crystal  system  method  remark  result
otherwise H-saturated Si(111)  reaction BH3(g) → BH2* + H* (dissociative adsorption) at two neighbouring top atoms (bare Si and bare Si), surface supercell of 1.15 nm²  r2SCAN+rVV10  this method missed its lab check on barriers; no saddle was found; the barrier from the intact adsorbed state is unknown  forward barrier from the beginning of the reaction path 0.00 eV
methyl-functionalized amorphous SiO2 (model of SiOCH) with 2.8 Si-CH3/nm² and 1.4 OH/nm²  reaction O-H* + MoCl5 → O-MoCl4* + HCl, supercell area of 1.45 nm²  optB88-vdW//r2SCAN+rVV10  r2SCAN+rVV10 missed its lab check on barriers; one patch of a glass that a learned potential made; the slab may have a lower form  reaction barrier from the adsorbed state 0.60 eV; transition-state level, with the zero of energy at the separated reactants -0.25 eV
clean Ge(001)-2×1, strained by −1.5% in its plane  reaction SiH4(g) → SiH3* + H* (dissociative adsorption) at the two atoms of one dimer (bare Ge and bare Ge), 2.48 nm² cell  rev-vdW-DF2//r2SCAN+rVV10  r2SCAN+rVV10 missed its lab check on barriers  energy barrier measured from the adsorbed state 0.72 eV; ΔE‡ measured from the infinitely separated reactants 0.44 eV; reverse reaction barrier 1.54 eV; energetic span of the reaction path (largest rise from any state to a later one) 0.72 eV
otherwise H-saturated Si(110)  reaction SiH3CH3(g) → SiH2CH3* + H* (dissociative adsorption) at two bonded surface atoms (bare Ge and bare Ge), surface supercell of 1.25 nm²  RPBE//r2SCAN+rVV10  r2SCAN+rVV10 missed its lab check on barriers  energy barrier measured from the adsorbed state 0.79 eV; ΔE‡ measured from the infinitely separated reactants 0.97 eV; reverse reaction barrier 1.85 eV; energetic span of the reaction path (largest rise from any state to a later one) 0.97 eV
β-Si3N4(0001) with 6.0 NH2 and 6.0 NH per nm²  reaction N-H* + SiH3(NSi2H6) → N-SiH3* + disilazane (first ligand exchange), 1.50 nm² cell  RPBE//r2SCAN+rVV10  r2SCAN+rVV10 missed its lab check on barriers; a higher saddle may lie on the way; a lower path may exist  energy barrier measured from the adsorbed state 1.18 eV; ΔE‡ measured from the infinitely separated reactants 1.56 eV; reverse reaction barrier relative to the adsorbed product state 1.14 eV; effective energy barrier including the desorption step (largest climb from any state to any later state) 1.56 eV